[ωB97M-V/SMD//B3LYP-D4] Si-Si bond oxidation of SiH(OSiH₃)₂-SiH₃ (cluster model of silicon's native oxide) by H₂O₂ with NH₃ in aqueous solution, 3 extra explicit H2O, preassociated etchant at 1 mol/L, multistep oxidation (remark: this method missed its lab check): electronic energy ΔE of the prereaction complex referenced to the free reactants = -30.7 kJ/mol, E_el(adduct intermediate) − E_el(separated reactants) = -56.0 kJ/mol, ΔE_TS2 vs. isolated reactants, Si-O formation + Si-Si scission + O-O scission + H transfer = -19.8 kJ/mol, product complex (PC) electronic energy relative to infinitely separated reactants = -598.4 kJ/mol
[ωB97M-V/SMD//B3LYP-D4] breaking of the Zr-O bond in a cluster model of ZrO₂, Zr(OH)₂F-OZr(OH)₃, on reaction with F⁻ in the aqueous phase, 3 additional explicit water molecules, 1 M etchant, pathway in which the metal first binds the incoming group (remark: this method missed its lab check; includes the metal's uptake of water; the metal may hold too few waters; forms with a further bridge, which can be much lower, were left out): electronic energy ΔE of the prereaction complex referenced to the free reactants = -150.6 kJ/mol, electronic energy of transition state 1 (zirconium–fluorine bond formation) referenced to the infinitely separated reactants = -115.6 kJ/mol
[ωB97M-V/SMD//B3LYP-D4] the aqueous cleavage of the Si-Ge bond of Si(GeH3)3-GeH3 (a cluster model of SiGe) by water (helped by NH3), 3 further explicit waters, etchant at 1 mol/L, associative path (remark: this method missed its lab check): electronic energy ΔE of the prereaction complex referenced to the free reactants = -32.7 kJ/mol, ΔE_elec of TS1 (Si–O formation, H transfer) vs. separated reactants = 22.3 kJ/mol, electronic energy of the first intermediate (adduct) relative to the separated reactants = 12.3 kJ/mol, relative electronic energy of TS2 (Si-Ge scission, separated reactants as zero) = 30.0 kJ/mol, ΔE_elec of INT2 (bond broken, new group on the center) vs. separated reactants = 9.3 kJ/mol, ΔE_el of the H-transfer transition state TS3 vs. separated reactants = 27.1 kJ/mol
[ωB97M-V/SMD//B3LYP-D4] the aqueous cleavage of the Si-O bond of Si(OH)3-OB(OH)3⁻ (a cluster model of borosilicate glass) by H2F3⁻, 3 further explicit waters, etchant at 1 mol/L, associative path (remark: this method missed its lab check; continuum solvation is poor at so high a charge): electronic energy ΔE of the prereaction complex referenced to the free reactants = -81.4 kJ/mol, electronic energy of transition state 1 (silicon–fluorine bond formation) referenced to the infinitely separated reactants = -47.6 kJ/mol, electronic energy of the first intermediate (adduct) relative to the separated reactants = -54.8 kJ/mol, electronic energy of the second transition state (hydrogen transfer) with respect to the isolated reactants = -48.8 kJ/mol, relative electronic energy of the second intermediate (adduct, separated reactants set to zero) = -79.4 kJ/mol, electronic energy of the third transition state (Si–O bond breaking) with respect to the separated reactants = -74.8 kJ/mol
[ωB97M-V/SMD//B3LYP-D4] the aqueous cleavage of the Ti-O bond of Ti(OH)F2-OTi(OH)3 (a cluster model of TiO2) by H2O2 (keeping its O-O bond), 3 further explicit waters, etchant at 1 mol/L, a path on which the metal first binds the new group (remark: this method missed its lab check; includes the metal's uptake of water; the metal may hold too few waters; forms with a further bridge, which can be much lower, were left out): electronic energy ΔE of the prereaction complex referenced to the free reactants = -99.9 kJ/mol, electronic energy of transition state 1 (titanium–oxygen bond formation) referenced to the infinitely separated reactants = -76.4 kJ/mol, electronic energy of INT1 (scissile bond intact, new group other than water bound to the metal) relative to the isolated reactants = -90.3 kJ/mol, electronic energy of the second transition state (hydrogen transfer) with respect to the isolated reactants = -88.9 kJ/mol, second-intermediate electronic energy (bond not yet cleaved, incoming non-water group coordinated to the metal, zero at infinitely separated reactants) = -113.0 kJ/mol, electronic energy of TS3 (2 H transfers) relative to the separated reactants = -95.9 kJ/mol
[ωB97M-V/SMD//B3LYP-D4] aqueous cleavage of the Si-Si bond of SiF-Si at a corner of a ten-atom silicon cage capped with H, as on a (111) face (a cluster model of silicon), by HF₂⁻ with NH₄⁺, with 3 extra water molecules treated explicitly, 1 mol L⁻¹ preassembled etchant, via an associative pathway (remark: this method missed its lab check): electronic energy ΔE of the prereaction complex referenced to the free reactants = -27.6 kJ/mol, ΔE_elec of TS1 (Si–F formation, H transfer) vs. separated reactants = -6.4 kJ/mol, electronic energy of the first intermediate (adduct) relative to the separated reactants = -25.1 kJ/mol, ΔE_elec of INT2 (bond broken, new group on the center) vs. separated reactants = 18.6 kJ/mol, electronic energy of TS3 (2 H transfers) relative to the separated reactants = 41.9 kJ/mol, product complex (PC) electronic energy relative to infinitely separated reactants = -142.2 kJ/mol
[ωB97M-V/SMD//B3LYP-D4] Zn–Te bond cleavage in Zn(OH)(H₂O)₂-TeH (a cluster model of ZnTe) by HF in aqueous solution, 3 additional explicit water molecules, 1 M etchant, pathway in which the metal first binds the incoming group (remark: this method missed its lab check; includes the metal's uptake of water; the metal may hold too few waters): electronic energy ΔE of the prereaction complex referenced to the free reactants = -104.9 kJ/mol, electronic energy of transition state 1 (zinc–fluorine bond formation) referenced to the infinitely separated reactants = -82.3 kJ/mol, electronic energy, with respect to the isolated reactants, of the intermediate with the bond unbroken and a new group other than H2O bound to the metal centre = -111.2 kJ/mol, product complex (PC) electronic energy relative to infinitely separated reactants = -72.2 kJ/mol
[ωB97M-V/SMD//B3LYP-D4] Si–N bond cleavage in SiF₃-NHSi(CH₃)₃ (a cluster model of SiCN) by HF together with H₃O⁺ in aqueous solution, with 3 extra water molecules treated explicitly, 1 mol L⁻¹ preassembled etchant, via an associative pathway (remark: this method missed its lab check): electronic energy ΔE of the prereaction complex referenced to the free reactants = -32.2 kJ/mol, E_el(adduct intermediate) − E_el(separated reactants) = -107.6 kJ/mol, relative electronic energy of TS2 (Si-N scission, separated reactants as zero) = -42.3 kJ/mol, product complex (PC) electronic energy relative to infinitely separated reactants = -156.2 kJ/mol
[ωB97M-V/SMD//B3LYP-D4] Si–Cl bond scission by OH⁻(aq) in the Si(SiH₃)₃–Cl cluster representing a halogen-etched Si surface, without additional explicit water molecules, etchant 1 mol L⁻¹, direct path (no adduct) (remark: this method missed its lab check; with so few waters the separated reactants lie too high, so the etchant seems too reactive): electronic energy ΔE of the prereaction complex referenced to the free reactants = -8.8 kJ/mol, product complex (PC) electronic energy relative to infinitely separated reactants = -159.5 kJ/mol
[ωB97M-V/SMD//B3LYP-D4] aqueous oxidation of the Si-As bond of SiH2(OH)-AsH2 (a cluster model of arsenic-doped silicon) by H2SO5, 3 extra explicit H2O, preassociated etchant at 1 mol/L, multistep oxidation (remark: this method missed its lab check): electronic energy ΔE of the prereaction complex referenced to the free reactants = -35.6 kJ/mol, electronic energy of the first transition state relative to the separated reactants (As-O forms and O-O breaks) = 39.1 kJ/mol, electronic energy of the intermediate relative to the separated reactants (with the bond whole after the oxidant has split) = -324.1 kJ/mol, electronic energy of the second transition state relative to the separated reactants (Si-O forms and Si-As breaks) = -319.3 kJ/mol, product complex (PC) electronic energy relative to infinitely separated reactants = -444.5 kJ/mol
[ωB97M-V/SMD//B3LYP-D4] Al–As bond cleavage in AlCl₂(H₂O)-AsH₂ (a cluster model of AlAs) by HCl in aqueous solution, via initial addition of the incoming ligand to the metal, 1 M etchant as a preformed complex, 3 added explicit waters (remark: this method missed its lab check; includes the metal's uptake of water; the metal may hold too few waters): electronic energy ΔE of the prereaction complex referenced to the free reactants = -53.8 kJ/mol, electronic energy of TS1 relative to separated reactants, H transfer = -20.9 kJ/mol, electronic energy of the first intermediate relative to the separated reactants (with the bond whole and no new group other than water on the metal) = -141.2 kJ/mol, electronic energy of TS2 (Al–Cl bond formation) relative to separated reactants = -95.0 kJ/mol, second-intermediate electronic energy (bond not yet cleaved, incoming non-water group coordinated to the metal, zero at infinitely separated reactants) = -121.0 kJ/mol, product complex (PC) electronic energy relative to infinitely separated reactants = -125.6 kJ/mol
[ωB97M-V/SMD//B3LYP-D4] H₂O₂/HF(aq) oxidation of Si(OH)₃-H (Si-H bond), 3 extra explicit H2O, preassociated etchant at 1 mol/L, multistep oxidation (remark: this method missed its lab check): electronic energy ΔE of the prereaction complex referenced to the free reactants = -45.0 kJ/mol, ΔE_elec of TS1 (Si–O formation, H transfer) vs. separated reactants = 15.6 kJ/mol, E_el(adduct intermediate) − E_el(separated reactants) = 6.4 kJ/mol, ΔE_el of the second saddle point vs. separated reactants, H-O forms, Si-H breaks, O-O breaks and H transfer = 65.9 kJ/mol, product complex (PC) electronic energy relative to infinitely separated reactants = -525.1 kJ/mol
[ωB97M-V/SMD//B3LYP-D4] breaking of the Ge-O bond in a cluster model of GeO₂, Ge(OGeH₃)₂(OH)-OGeH₃, on reaction with F⁻ in the aqueous phase, associative pathway, 3 additional explicit waters, etchant concentration 1 mol/L (remark: this method missed its lab check): electronic energy ΔE of the prereaction complex referenced to the free reactants = -57.2 kJ/mol, electronic energy of transition state 1 (germanium–fluorine bond formation) referenced to the infinitely separated reactants = -44.4 kJ/mol, electronic energy of the first intermediate (adduct) relative to the separated reactants = -66.3 kJ/mol, E_el(TS2, 2 H transfers) − E_el(separated reactants) = 6.0 kJ/mol, relative electronic energy of the second intermediate (adduct, separated reactants set to zero) = -5.4 kJ/mol, electronic energy of the third intermediate (an adduct) with respect to the isolated reactants = -7.1 kJ/mol
[ωB97M-V/SMD//B3LYP-D4] aqueous oxidation of the Ge-H bond of GeH2(GeH3)-H (a cluster model of germanium) by peracetic acid with HF, extra explicit H2O: 3, etchant: 1 M and preassociated, oxidation: single-step (remark: this method missed its lab check): electronic energy ΔE of the prereaction complex referenced to the free reactants = -21.9 kJ/mol, product complex (PC) electronic energy relative to infinitely separated reactants = -427.2 kJ/mol
[ωB97M-V/SMD//B3LYP-D4] aqueous-phase hydrolysis of the In-As linkage by water in the In(OH)₂(H₂O)-AsH₂ cluster representing InAs, hydrolysis in pure water, 6 additional explicit water molecules (remark: this method missed its lab check; includes the metal's uptake of water; the metal may hold too few waters): electronic energy ΔE of the prereaction complex referenced to the free reactants = -83.2 kJ/mol, electronic energy of the first transition state relative to the separated reactants (2 H transfers) = 32.0 kJ/mol, electronic energy of the intermediate relative to the separated reactants (with the bond whole and no new group other than water on the metal) = -28.3 kJ/mol, relative electronic energy of TS2 (In-As scission, separated reactants as zero) = -23.7 kJ/mol, product complex (PC) electronic energy relative to infinitely separated reactants = -33.4 kJ/mol
[ωB97M-V/SMD//B3LYP-D4] the aqueous cleavage of the Si-N bond of Si(NH2)3-NH2 (a cluster model of silicon nitride) by acid hydrolysis with H3O⁺, 1 further explicit water, etchant at 1 mol/L, associative path (remark: this method missed its lab check; with so few waters the separated reactants lie too high, so the etchant seems too reactive): electronic energy ΔE of the prereaction complex referenced to the free reactants = -110.8 kJ/mol, electronic energy of transition state 1 (silicon–oxygen bond formation) referenced to the infinitely separated reactants = -91.5 kJ/mol, electronic energy of the first intermediate (adduct) relative to the separated reactants = -100.6 kJ/mol, E_el(TS2, 2 H transfers) − E_el(separated reactants) = -76.2 kJ/mol, relative electronic energy of the second intermediate (adduct, separated reactants set to zero) = -185.2 kJ/mol, electronic energy of the third transition state (Si–N bond breaking) with respect to the separated reactants = -133.6 kJ/mol